We ran GGA-PBEsol on NiPtGeSi (#6) (remark: doubtful: it includes the strain energy of another functional's geometry) and found that its energy relative to the composition-weighted average of Ni2GeSi and Pt2GeSi in their P21/m forms is 12.43 meV per atom.